Calculated properties

Ir(111), with a quarter layer of O in fcc hollows (2×2), surface Ir atom (bonded to 9 Ir, and to O of the adsorbate; 1.2 Å below the adsorbate-free surface's top heavy atom; one of 2 alike) beside intact adsorbed CF3COOH, coverage 0.98 per nm²; r2SCAN on r2SCAN+rVV10 geometries (remark: at best metastable, as a reacted form is lower; a bond of the surface opens); net Bader charge of the iridium atom in the ground state: 0.24 e; final-state partial charge on Ir from Bader analysis, including the charge of the core hole: 0.06 e; initial-state ΔBE(Ir 4f7/2) range across like atoms (max − min): 0.12 eV